First-principles data

optB88-vdW//r2SCAN+rVV10 run on OH-terminated a-WO3 (4.1 OH/nm²) as a model for tungsten native oxide, reaction C4H9S* + H2O → BuSH + OH* at a full inhibitor layer of butanethiol (bound by BuSH + OH* → C4H9S* + H2O; 4.1 per nm²), 1.46 nm² cell (remark: r2SCAN+rVV10 missed its lab check on layers' densities and losses; one patch of a glass that a learned potential made) finished: ΔEr for forming the adsorbed products from the non-interacting reactants = -0.62 eV, reaction energy including product desorption, relative to the separated reactants = 0.16 eV, gaseous product desorption energy = 0.78 eV
r2SCAN+rVV10//rev-vdW-DF2 run on COOH* → CO2* + H* on Mo(110) precovered with 10.7 O/nm², 1.12 nm² cell (remark: not checked against measurements; the layer rearranges into a lower form than its reference; the layer has a lower arrangement that the search missed) finished: ΔE_rxn (species adsorbed separately) = 0.48 eV
rev-vdW-DF2 run on the reaction SiClF2* → SiF2* + Cl* on Ru/Si-terminated CsCl-type RuSi(110) (remark: not checked against measurements) finished: ΔE_rxn (species adsorbed separately) = 0.48 eV
HSE06-D3(BJ)//r2SCAN+rVV10 with a CCSD(T) cluster correction run on (100) silicon with a 2×1 dimer reconstruction and every dimer atom singly Cl-terminated, etch step (*Si)2(*SiCl)Si• + COF2(g) → (*Si)2(*SiCl)SiF + COF(g) (the dangling bond taking F from COF2), 1.18 nm² cell (remark: not checked against measurements) finished: energy of reaction for infinitely separated reactants and products = -0.52 eV, reaction energy from separated reactants to adsorbed products = -0.67 eV, E_des of the gaseous product = 0.15 eV
rev-vdW-DF2 run on the reaction TiCl* → Ti* + Cl* on Al-terminated γ-TiAl(110) (remark: this method puts whole depositions too far uphill) finished: ΔE_rxn (species adsorbed separately) = 0.88 eV
optB88-vdW//r2SCAN+rVV10 run on Mo native oxide, modeled as a-MoO3 with 4.1 OH/nm², reaction O-H* + Mo(cht)(CO)3 → O-Mo(CO)3(cht·H)* (Mo(cht)(CO)3 = tricarbonyl(cycloheptatriene)molybdenum), 1.46 nm² cell (remark: not checked against measurements; one patch of a glass that a learned potential made) finished: E(adsorbed products) − E(separated reactants), with the surface annealed = -1.42 eV
rev-vdW-DF2 run on the reaction chain-C6* → CCCCC* + C* on Ru(0001), chain-C6: a chain of bare carbon atoms (remark: not checked against measurements) finished: ΔE_rxn (species adsorbed separately) = -0.51 eV
rev-vdW-DF2//r2SCAN+rVV10 run on H/Si0.5Ge0.5(100)-(2×1) (two H per dimer, one on each atom), reaction Si-H* + PCl3 → Si-Cl* + PHCl2, 1.22 nm² cell (remark: not checked against measurements; one random arrangement of the alloy) finished: ΔEr for forming the adsorbed products from the non-interacting reactants = -0.82 eV, reaction energy including product desorption, relative to the separated reactants = -0.54 eV, gaseous product desorption energy = 0.28 eV